Al2La2Br (space group No. 194) / DFT-PBEsol / crystal density: 5.09 g/cm³ / density of states at the Fermi energy: 0.39 per eV per atom
LaPtGe3 (space group I4mm) / DFT-r2SCAN / crystal density: 9.02 g/cm³ / energy relative to competing phases: 11 meV per atom / atomisation energy per atom: 5.05 eV per atom / density of states at the Fermi energy: 0.25 per eV per atom
AgMgGe (space group No. 129) / r2SCAN+rVV10 / crystal density: 6.07 g/cm³ / atomisation energy per atom: 3.10 eV per atom / density of states at the Fermi energy: 0.289 per eV per atom
LaB2C2 (space group No. 127) / r2SCAN+rVV10 / crystal density: 5.31 g/cm³ / energy relative to competing phases: -97 meV per atom / atomisation energy per atom: 6.99 eV per atom / density of states at the Fermi energy: 0.18 per eV per atom
Rb2Te3 (space group No. 62) / DFT-r2SCAN / crystal density: 4.39 g/cm³ / energy relative to competing phases: -28 meV per atom / atomisation energy per atom: 2.54 eV per atom
LaIrP (space group I41md) / DFT-r2SCAN / crystal density: 9.71 g/cm³ / energy relative to competing phases: 36 meV per atom / atomisation energy per atom: 6.14 eV per atom / density of states at the Fermi energy: 0.53 per eV per atom
L12 AuPd3 (space group No. 221) / DFT-PBEsol / crystal density: 14.16 g/cm³ / density of states at the Fermi energy: 1.49 per eV per atom
rosiaite-type PbSb2O6 / r2SCAN+rVV10 / crystal density: 6.95 g/cm³ / energy relative to competing phases: -64 meV per atom / atomisation energy per atom: 4.47 eV per atom
AlMgGe (space group No. 129) / DFT-r2SCAN / crystal density: 3.64 g/cm³ / atomisation energy per atom: 3.06 eV per atom / density of states at the Fermi energy: 0.196 per eV per atom
ReHgO4 (space group No. 2) / DFT-r2SCAN / crystal density: 7.10 g/cm³ / energy relative to competing phases: -37 meV per atom / atomisation energy per atom: 4.65 eV per atom; vs lab value: ReHgO4 (phase not stated): density = 7.23 g/cm³
TiVSnC (space group P-3m1) / r2SCAN+rVV10 / crystal density: 6.79 g/cm³ / energy relative to competing phases: 11 meV per atom / atomisation energy per atom: 5.88 eV per atom / density of states at the Fermi energy: 0.45 per eV per atom
KIrO3 (space group Cmcm) / DFT-r2SCAN / crystal density: 7.17 g/cm³ / energy relative to competing phases: 23 meV per atom / atomisation energy per atom: 4.50 eV per atom / density of states at the Fermi energy: 0.34 per eV per atom; vs lab value: KIrO3 (KSbO3 type, Pn-3): density = 6.5 g/cm³
Mn2Co2C (space group P4/mmm) / DFT-PBE / crystal density: 7.45 g/cm³ / energy relative to competing phases: 112 meV per atom / atomisation energy per atom: 5.07 eV per atom / density of states at the Fermi energy: 1.03 per eV per atom
Pb3Tl (space group No. 221) / DFT-r2SCAN / crystal density: 11.16 g/cm³ / energy relative to competing phases: 10 meV per atom / atomisation energy per atom: 2.64 eV per atom / density of states at the Fermi energy: 0.59 per eV per atom
Ba3TeO4Br2 (space group Amm2) / r2SCAN+rVV10 / crystal density: 5.39 g/cm³ / energy relative to competing phases: 19 meV per atom / atomisation energy per atom: 4.83 eV per atom
NbAuHg2F6 (space group No. 149) / vdW-DF3-opt2 / crystal density: 8.40 g/cm³ / energy relative to competing phases: 37 meV per atom / density of states at the Fermi energy: 0.08 per eV per atom
Au2BaH2 (space group No. 160) / DFT-PBEsol / crystal density: 9.12 g/cm³ / density of states at the Fermi energy: 0.21 per eV per atom
Al2BaSi2 (space group No. 139) / DFT-PBEsol / crystal density: 3.86 g/cm³ / density of states at the Fermi energy: 0.23 per eV per atom
SrSiP2 (space group I-42d) / DFT-r2SCAN / crystal density: 3.21 g/cm³ / energy relative to competing phases: 15 meV per atom / atomisation energy per atom: 4.14 eV per atom
CsRb2H6B (space group No. 156) / r2SCAN+rVV10 / crystal density: 2.69 g/cm³ / energy relative to competing phases: 15 meV per atom / atomisation energy per atom: 2.65 eV per atom
HgIF (space group No. 36) / r2SCAN+D4 / crystal density: 6.92 g/cm³ / energy relative to competing phases: 89 meV per atom
InYb3P (space group No. 123) / DFT-r2SCAN / crystal density: 7.94 g/cm³ / energy relative to competing phases: 84 meV per atom / atomisation energy per atom: 3.28 eV per atom / density of states at the Fermi energy: 1.00 per eV per atom
HfP (space group No. 225) / DFT-PBEsol / crystal density: 10.00 g/cm³ / density of states at the Fermi energy: 0.41 per eV per atom; vs lab value: HfP (hexagonal, P63/mmc): density = 9.78 g/cm³ (theoretical (X-ray) density)
BeBrCl (space group No. 65) / r2SCAN+rVV10 / crystal density: 2.97 g/cm³ / energy relative to competing phases: 8 meV per atom / atomisation energy per atom: 3.64 eV per atom